Calculated properties

Within r2SCAN+rVV10, an unsupported 6-cation-layer (001) slab cleaved from ferroelectric o-ZrO2 (Pca21) (polar axis c, 1×2 cell, with 2 × (OH⁻ added on the positive face and H⁺ added on the negative face), doped with 1 La for Zr and 1 interstitial H per 53 Å² cell, dopants in the middle layers) (remark: not checked against measurements) is found to have a mean La ECoN of 6.2, an average La bond length of 2.388 Å, a mean La Bader charge of 2.16 e, a shortest interatomic distance between La and H of 3.13 Å and a mean change in the vectors of bonds distant from the dopant sites of 0.13 Å.

Within r2SCAN, a Ga atom (bonded to 4 O; 3.81 Å from the defect) at interstitial H (charge -1; as a hydroxyl; nearest metals Zn at 2.4 Å, In at 2.7 Å, In at 3.1 Å, Ga at 3.1 Å and Ga at 3.2 Å) in amorphous InGaZnO_x (In/Ga/Zn molar ratio 4/1/1) (remark: not checked against measurements; a learned potential made the glass; it may ionize in a larger cell; metals trap two of the electrons, and in HSE06 such forms are almost never as stable as charge +1; includes a lasting rearrangement of the glass; without the cell's charged background, about 0.2 eV higher per unit of positive charge; with the core hole its sign may differ) is found to have an initial-state Ga 1s binding energy relative to the average for gallium in the defect-free film of 0.08 eV and an initial-state chemical shift of the Ga 1s XPS binding energy from the same atom's defect-free value of 0.14 eV.

a single Ru-for-Ti substitution 4.5 Å deep in the Si-terminated C49-TiSi2(021) slab (lattice parameters a < c < b) was studied in BEEF-vdW on rescaled rev-vdW-DF2 geometries (remark: the same calculation in rev-vdW-DF2 missed its lab check on pure metals; the real surface would probably be partly covered by its own adatoms), where its substitutional energy of Ru at the Ti site (μ_Ru and μ_Ti from the pure solids) equals 1.65 eV.

a free-standing (011) film of 8 cation layers cut from polar orthorhombic (Pca21) Hf0.5Zr0.5O2 (polar axis c, Hf and Zr in alternate planes, with 2 × (F⁻ added on the positive face and O replaced by F on the negative face) per 37 Å² cell) was studied in r2SCAN+rVV10 (remark: not checked against measurements; it may have no barrier to the lower form; only metastable), where its difference in vacuum energy level, positively poled face minus negatively poled face equals 0.22 eV.

Interstitial B at the 90° Shockley partial in carbon (#227) (Burgers vector 1/6⟨112⟩, line along ⟨110⟩, glide plane (111), core structure: glide set, with the double-period reconstruction, one defect per 10.1 Å of line) was studied in HSE06 on r2SCAN geometries (remark: not checked against measurements), where its charge transition level ε(0/-1) in the bulk, relative to the VBM equals 2.49 eV and its charge transition level ε(-1/-2) in the bulk, relative to the VBM equals 5.09 eV.

Within RPBE on rescaled r2SCAN geometries, Br at an interstitial site in nickel monosilicide (#62) (kick-out configuration with Br on the Si site, in equilibrium with 1 bar Br2, provided no compound precipitates) (remark: not checked against measurements; the small cell strains the interstitial, raising its energy) is found to have a log₁₀ c_eq (dissolved Br atoms per host atom, T = 100 °C) of -76.4, a log₁₀ c_eq (dissolved Br atoms per host atom, T = 400 °C) of -44.5 and a log₁₀ c_eq (dissolved Br atoms per host atom, T = 800 °C) of -29.6.

Within ωB97M-V/SMD//B3LYP-D4 with no outer waters, [Hf(C6H5O)(OH)5]2− in water (octahedral, singlet, ligand bound by 1 phenolic O; ligand, in any protonation state: phenolate) is found to have an IAO charge on Hf of 1.61 e, an intrinsic atomic orbital charge on the phenolate ligand of -0.65 e, an average IAO charge per hydroxide ligand of -0.59 e and a most positive IAO partial charge among the hydrogen atoms of 0.375 e.

Within PBEsol on HSE06 geometries, a substitutional Fe impurity at the Ga site adjacent to a substitutional Cl impurity at the O site in monoclinic gallium(III) oxide (charge +1, spin 5/2, on the O site with 3 Ga at a mean 1.91 Å and the Ga site with 6 O at a mean 2.00 Å, about C1 symmetry, nucleus: Fe with 5 O at 1.93 to 2.13 Å and 1 Cl at 2.40 Å, part of the defect and with the most spin) (remark: transition-metal guests' couplings missed their lab check; the orbital term is left out, and may be large) is found to have an A_iso(⁵⁷Fe) of -15.9 MHz and an iron-57 axial hyperfine constant (A∥ − A_iso)/2 of -0.15 MHz.